DFT results

| compound | system | theory | remark | energy barrier for polarization reversal [meV per formula unit] | energy offset of the reversed-polarization state from the starting state, without dopant migration [meV per formula unit] | c-axis spontaneous polarization, half the polarization change on switching [μC/cm²] |
|---|---|---|---|---|---|---|
| Ti-doped polar orthorhombic ZrO2 (Pca2₁) with Ti on 6.25% of cation sites | Zr30Ti2O64 SQS (one configuration), (111) film strained biaxially by -3%, collective polarization reversal, anions crossing the cation planes, Pbcm-mediated | LDA | not checked against measurements | 85.1 | -4.9 | 63.5 |
| O-deficient orthorhombic Pca2_1 Hf0.5Zr0.5O2 with uncompensated vacancies on 1.56% of the O sites | zero stress, single Hf16Zr16O63 SQS, homogeneous polarization switching via the tetragonal phase | GGA-PBEsol | not checked against measurements | 58.7 | -0.3 | 55.4 |
| vacancy-compensated Ga-doped Pca2₁ Hf0.5Zr0.5O2, Ga on 6.25% of cation sites and vacancies on 1.56% of O sites | (001) layer under equibiaxial strain of -2%, one Hf15Zr15Ga2O63 special quasi-random cell, domain-wall-free switching with interchange of spacer and polar sublayers | GGA-PBEsol | not checked against measurements | 48.4 | 27.9 | 52.1 |
| polar orthorhombic (Pca21) ZrO2 with La on 6.25% of the cation sites and compensating vacancies on 1.56% of the O sites, with the dopants filling adjacent cation planes in turn, normal to the polar phase's b axis | stress-free, Zr30La2O63 cell, uniform polarization reversal with the polar and spacer layers swapping roles | r²SCAN | not checked against measurements | 42.7 | 15.5 | 44.1 |